a-Ge19Sb17Se64 was studied in DFT (r2SCAN) (remark: a learned potential made the glass), where its static dielectric constant equals 11.4.
a-In0.81W0.13Zn0.06O1.665 was studied in DFT (r2SCAN) (remark: a learned potential made the glass), where its static dielectric constant equals 17.8.
Within DFT (r2SCAN), a-As49S23Se28 (remark: a learned potential made the glass) is found to have a static dielectric constant of 10.5.
a-Y0.9Si0.1O1.55 was studied in DFT (r2SCAN) (remark: a learned potential made the glass), where its static dielectric constant equals 17.1.
Within DFT (r2SCAN), amorphous 65.3Al2O3–34.7BaO (mol%) (remark: a learned potential made the glass) is found to have a static dielectric constant of 9.34.
amorphous Sn29In28Zn25Ga18 oxide was studied in DFT (r2SCAN) (remark: a learned potential made the glass), where its static dielectric constant equals 14.0.
Within DFT (r2SCAN), a-HfO2-Al2O3-SiO2 (21.2 mol% Al2O3 and 7.3 mol% SiO2, balance HfO2) (remark: a learned potential made the glass) is found to have a static dielectric constant of 15.1.
amorphous Ge22Sb22Te56 was studied in DFT (r2SCAN) (remark: a learned potential made the glass), where its static dielectric constant equals 41.9.
a-Ti0.77Nb0.23O2.115 was studied in DFT (r2SCAN) (remark: a learned potential made the glass), where its static dielectric constant equals 30.6.
Within DFT (r2SCAN), a-HfO2-Al2O3-TiO2 (30.1 mol% TiO2 and 20.5 mol% Al2O3, balance HfO2) (remark: a learned potential made the glass) is found to have a static dielectric constant of 17.6.
Within DFT (r2SCAN), a-HfO2-Al2O3-Ta2O5 (25.2 mol% Al2O3 and 23 mol% Ta2O5, balance HfO2) (remark: a learned potential made the glass) is found to have a static dielectric constant of 15.2.
a-In2O3-SiO2-ZnO (31.6 mol% SiO2 and 18 mol% ZnO, balance In2O3) was studied in DFT (r2SCAN) (remark: a learned potential made the glass), where its static dielectric constant equals 13.1.